DFT results

Q: What does HSE12s give for Cu$_2$NiMo in P4mm?
A: The D(E) averaged from about 0.2 eV below to about 0.2 eV above E$_F$ is 0.478 states/eV per atom and the ⟨v$_F$⟩ is 5.069 10⁵ m/s.

Task: estimate the r2SCAN result for a neutral vacant K site in potassium magnesium chloride (KMgCl$_3$) in P4/mbm (cell size N$_{atoms}$ = 40).
Answer: mean radial displacement of the defect's first coordination shell (positive outward) 0.046 angstrom and maximum atomic displacement in the host lattice 0.106 angstrom

Q: What does r2SCAN give for a (110) surface slab of Rh$_4$Ir (~8 Å thick ({210} of the parent cubic lattice), outermost Rh replaced by Pt)?
A: The calculated bandgap is 0.00 eV.

Q: What does SevenNet-l3i5 (machine-learned potential) give for Al$_3$ZnLa$_3$Si$_2$ in P-62m?
A: The G$_{VRH}$ is 21.04 GPa, the polycrystalline Young's modulus (Hill) is 57.04 GPa, the elastic stiffness c11 is 76.25 GPa, the elastic stiffness c12 is 52.30 GPa, the elastic stiffness c13 is 59.72 GPa and the elastic stiffness c33 is 116.0 GPa.

Q: What does AM05 give for Sn$_4$PbS$_5$ (100) in I4 (4.6 Å thick film)?
A: The valence band maximum below the vacuum level is 4.48 eV.

Task: estimate the PBEsol result for NiAu2CuSn2 in Immm.
Answer: V/N 17.3 Å³ per atom

Task: estimate the r2SCAN result for Zn$_2$AgSc (110) in F-43m (6.8 Å thick film).
Answer: surface formation energy 1.23 J m⁻²

Q: What does TM give for Sn substituting for Zr (next to 3 S and 3 Se) in a sheet of Zr2TiS3Se3 (1 in 6)?
A: The valence band maximum below the vacuum level is 5.89 eV.

Task: estimate the r2SCAN result for a neutral vacant Pd site (site 1 of 2) in Pd$_6$PtCr in P4/mmm (cell size N$_{atoms}$ = 32).
Answer: D(E) averaged from about 0.4 eV below to about 0.4 eV above E$_F$ 1.218 states/eV per atom, DOS spin polarization near E$_F$ 37.63 % and largest atomic spin magnetic moment 3.519 μB

Task: estimate the HSE12 result for ZnCo$_2$Y$_6$ in Immm.
Answer: D(E) averaged from about 0.4 eV below to about 0.4 eV above E$_F$ 0.653 states/eV per atom

Q: What does PBEsol give for the (11-20) surface of In3Al2P4Sb in R3m (8.3 Å film)?
A: The calculated lowest direct band-gap energy E$_{dir}$ is 1.326 eV.

Task: estimate the PBEsol result for AgCuGa₂Te₃Se in P1 (remark: doubtful: the gap is so narrow that the bands may be inverted).
Answer: hole effective mass (harmonic mean over directions) 0.087 mₑ